Simulation summary

According to r2SCAN, LaMn4Al8 [I4/mmm] has a per-atom electron population of the occupied La(5d) states of 2.6, an occupied La 5d band center relative to the Fermi level of -2.54 eV, a per-atom electron population of the occupied La(4f) states of 0.2, an occupied La 4f band center relative to the Fermi level of -1.48 eV, a per-atom electron population of the occupied Mn(3d) states of 5.8 and an occupied Mn 3d band center relative to the Fermi level of -2.48 eV.

At the r2SCAN level, MnNi14Zn [Amm2] shows a per-atom electron population of the occupied Mn(3d) states of 5.7, an occupied Mn 3d band center relative to the Fermi level of -2.85 eV, a per-atom electron population of the occupied Ni(3d) states of 8.8, an occupied Ni 3d band center relative to the Fermi level of -2.27 eV, a per-atom electron population of the occupied Zn(3d) states of 9.9 and an occupied Zn 3d band center relative to the Fermi level of -7.61 eV.

According to r2SCAN+U, Ti2(SO4)3 [P-1] has a per-atom electron population of the occupied Ti(3d) states of 2.1, a centre of gravity of the occupied Ti 3d states with respect to the top of the valence band of -3.53 eV, a per-atom electron population of the occupied S(3p) states of 1.2, a centre of gravity of the occupied S 3p states with respect to the top of the valence band of -8.62 eV, a per-atom electron population of the occupied O(2p) states of 4.9 and a centre of gravity of the occupied O 2p states with respect to the top of the valence band of -5.29 eV.

At the r2SCAN+rVV10 level, C3H6MnN4O4 [Pca21] shows a per-atom electron population of the occupied Mn(3d) states of 5.2, a centre of gravity of the occupied Mn 3d states with respect to the top of the valence band of -1.61 eV, a per-atom electron population of the occupied C(2p) states of 2.2, a centre of gravity of the occupied C 2p states with respect to the top of the valence band of -6.60 eV, a per-atom electron population of the occupied O(2p) states of 4.9 and a centre of gravity of the occupied O 2p states with respect to the top of the valence band of -5.30 eV.

At the r2SCAN+rVV10 level, GeO [Imm2] shows a per-atom electron population of the occupied Ge(4s) states of 1.5, a centre of gravity of the occupied Ge 4s states with respect to the top of the valence band of -5.11 eV, a per-atom electron population of the occupied Ge(4p) states of 1.4, a centre of gravity of the occupied Ge 4p states with respect to the top of the valence band of -3.15 eV, a per-atom electron population of the occupied O(2p) states of 4.9 and a centre of gravity of the occupied O 2p states with respect to the top of the valence band of -4.53 eV.

According to r2SCAN, Fe2Rh [Cmmm] has a per-atom electron population of the occupied Fe(3d) states of 6.6, an occupied Fe 3d band center relative to the Fermi level of -3.14 eV, a per-atom electron population of the occupied Rh(4d) states of 8.4 and an occupied Rh 4d band center relative to the Fermi level of -3.17 eV.

At the r2SCAN level, Ti5WGa4 [P4/mmm] shows a per-atom electron population of the occupied Ga(4p) states of 2.4 and an occupied Ga 4p band center relative to the Fermi level of -3.14 eV.

At the r2SCAN level, Sc4RuZnGa2 [R-3m] shows a per-atom electron population of the occupied Ga(4s) states of 1.3, an occupied Ga 4s band center relative to the Fermi level of -6.82 eV, a per-atom electron population of the occupied Ga(4p) states of 2.8 and an occupied Ga 4p band center relative to the Fermi level of -2.42 eV.

According to r2SCAN, BaLaIrO6 [P312] has a per-atom electron population of the occupied Ir(5d) states of 5.8, an occupied Ir 5d band center relative to the Fermi level of -5.70 eV, a per-atom electron population of the occupied O(2p) states of 4.8 and an occupied O 2p band center relative to the Fermi level of -2.67 eV.

According to r2SCAN, Y2Ni2Pt5Al [P4/mbm] has a per-atom electron population of the occupied Y(4d) states of 2.1, an occupied Y 4d band center relative to the Fermi level of -3.33 eV, a per-atom electron population of the occupied Ni(3d) states of 8.9, an occupied Ni 3d band center relative to the Fermi level of -1.68 eV, a per-atom electron population of the occupied Pt(5d) states of 9.0 and an occupied Pt 5d band center relative to the Fermi level of -3.55 eV.

At the r2SCAN+U level, BaAgCuF6 [C2] shows a per-atom electron population of the occupied F(2p) states of 5.7 and a centre of gravity of the occupied F 2p states with respect to the top of the valence band of -2.74 eV.

According to r2SCAN, Ni6Pt2Ge [C2/m] has a per-atom electron population of the occupied Ni(3d) states of 8.8, an occupied Ni 3d band center relative to the Fermi level of -2.07 eV, a per-atom electron population of the occupied Pt(5d) states of 9.0, an occupied Pt 5d band center relative to the Fermi level of -3.81 eV, a per-atom electron population of the occupied Ge(4s) states of 1.4 and an occupied Ge 4s band center relative to the Fermi level of -9.99 eV.

According to r2SCAN+U, BiFeCr2O8 [C2/m] has a per-atom electron population of the occupied Bi(6s) states of 1.0, a centre of gravity of the occupied Bi 6s states with respect to the top of the valence band of -9.70 eV, a per-atom electron population of the occupied Bi(6p) states of 1.0, a centre of gravity of the occupied Bi 6p states with respect to the top of the valence band of -5.03 eV, a per-atom electron population of the occupied Fe(3d) states of 5.6 and a centre of gravity of the occupied Fe 3d states with respect to the top of the valence band of -5.99 eV.

According to r2SCAN, Y3RhIr2Ga2Sn [Amm2] has a per-atom electron population of the occupied Y(4d) states of 2.0, an occupied Y 4d band center relative to the Fermi level of -2.74 eV, a per-atom electron population of the occupied Rh(4d) states of 8.4, an occupied Rh 4d band center relative to the Fermi level of -2.50 eV, a per-atom electron population of the occupied Ir(5d) states of 8.2 and an occupied Ir 5d band center relative to the Fermi level of -2.54 eV.

According to r2SCAN, La6CO2N3 [C2/m] has a per-atom electron population of the occupied La(5d) states of 1.5, an occupied La 5d band center relative to the Fermi level of -2.53 eV, a per-atom electron population of the occupied La(4f) states of 0.2, an occupied La 4f band center relative to the Fermi level of -2.27 eV, a per-atom electron population of the occupied C(2p) states of 3.1 and an occupied C 2p band center relative to the Fermi level of -1.14 eV.

According to r2SCAN, Na2HgGeO4 [Pmn21] has a per-atom electron population of the occupied Hg(5d) states of 9.9, a centre of gravity of the occupied Hg 5d states with respect to the top of the valence band of -4.60 eV, a per-atom electron population of the occupied Ge(4s) states of 0.5, a centre of gravity of the occupied Ge 4s states with respect to the top of the valence band of -6.22 eV, a per-atom electron population of the occupied Ge(4p) states of 1.0 and a centre of gravity of the occupied Ge 4p states with respect to the top of the valence band of -3.15 eV.

At the r2SCAN+rVV10 level, C18H20N4NiO6 [P-1] shows a per-atom electron population of the occupied C(2p) states of 2.7, a centre of gravity of the occupied C 2p states with respect to the top of the valence band of -5.47 eV, a per-atom electron population of the occupied O(2p) states of 4.8 and a centre of gravity of the occupied O 2p states with respect to the top of the valence band of -4.49 eV.

At the r2SCAN level, ScAg8In2 [C2/m] shows a per-atom electron population of the occupied In(5p) states of 2.6 and an occupied In 5p band center relative to the Fermi level of -3.50 eV.

According to r2SCAN, La5Pt2Si2 [Cmce] has a per-atom electron population of the occupied Si(3p) states of 2.9 and an occupied Si 3p band center relative to the Fermi level of -2.01 eV.

At the r2SCAN level, Zn4As2Se [Cmcm] shows a per-atom electron population of the occupied Se(4p) states of 5.1 and a centre of gravity of the occupied Se 4p states with respect to the top of the valence band of -3.33 eV.

According to r2SCAN+rVV10, AcAgCl4 [C2/m] has a per-atom electron population of the occupied Ag(4d) states of 9.9, a centre of gravity of the occupied Ag 4d states with respect to the top of the valence band of -1.79 eV, a per-atom electron population of the occupied Ac(6d) states of 1.5, a per-atom electron population of the occupied Ac(5f) states of 0.4, a centre of gravity of the occupied Ac 5f states with respect to the top of the valence band of -2.73 eV and a per-atom electron population of the occupied Cl(3p) states of 5.4.

According to r2SCAN+U, Sr2LaMn2O7 [I4mm] has a per-atom electron population of the occupied La(5d) states of 1.2, an occupied La 5d band center relative to the Fermi level of -3.86 eV, a per-atom electron population of the occupied La(4f) states of 0.2, an occupied La 4f band center relative to the Fermi level of -3.06 eV, a per-atom electron population of the occupied Mn(3d) states of 4.9 and an occupied Mn 3d band center relative to the Fermi level of -4.54 eV.

According to r2SCAN+rVV10, Ba2CuGe [R3m] has a per-atom electron population of the occupied Ge(4p) states of 4.1 and an occupied Ge 4p band center relative to the Fermi level of -1.86 eV.

According to r2SCAN, La2Ir4GaP3 [P-4m2] has a per-atom electron population of the occupied La(5d) states of 2.3, an occupied La 5d band center relative to the Fermi level of -3.31 eV, a per-atom electron population of the occupied La(4f) states of 0.2, an occupied La 4f band center relative to the Fermi level of -2.27 eV, a per-atom electron population of the occupied Ir(5d) states of 7.9 and an occupied Ir 5d band center relative to the Fermi level of -3.48 eV.